First-principles data

r2SCANh run on AuCu5Ge5BO18 (space group P1, triclinic) finished: formation energy per atom = -1.35 eV per atom
r2SCAN+rVV10 run on Rh4CsGe3 (space group P4/mmm, tetragonal) finished: formation energy per atom = -0.44 eV per atom
r2SCAN run on Co10Fe2K3As36 (space group P1, triclinic) finished: formation energy per atom = -0.30 eV per atom
r2SCAN run on Sc2AlN3 (space group C2/m) finished: formation energy per atom = -1.79 eV per atom
r2SCAN+rVV10 run on InMgAsTe (space group R3m, rhombohedral) finished: formation energy per atom = -0.65 eV per atom
r2SCAN run on Ni2N (space group P4/mmm, tetragonal) finished: formation energy per atom = 0.09 eV per atom
r2SCAN+rVV10 run on Cu2Hf4KSi4P2Se2F (space group I4/mmm, tetragonal) finished: formation energy per atom = -1.12 eV per atom
HSE06 run on Ag24CO32As6S (space group R3, rhombohedral) finished: formation energy per atom = -0.66 eV per atom
r2SCAN run on Os2La3Ca3O12 (space group P1, triclinic) finished: formation energy per atom = -2.79 eV per atom
HSE06 run on WMg3O6 (space group R3, rhombohedral) finished: formation energy per atom = -2.57 eV per atom
r2SCAN run on Hf3CBi (space group Cmcm) finished: formation energy per atom = -0.58 eV per atom
r2SCAN run on Au2Ta3C (space group P3m1, trigonal) finished: formation energy per atom = -0.29 eV per atom
r2SCAN run on Ba5As3O12F apatite finished: formation energy per atom = -2.64 eV per atom
r2SCAN+rVV10 run on Al7RbO2N6 (space group I-4m2, tetragonal) finished: formation energy per atom = -1.89 eV per atom
r2SCAN run on Pt20Co10BP4 (space group P4/m, tetragonal) finished: formation energy per atom = -0.24 eV per atom
r2SCAN run on Al4CuFe3 (space group P4/mmm, tetragonal) finished: formation energy per atom = -0.22 eV per atom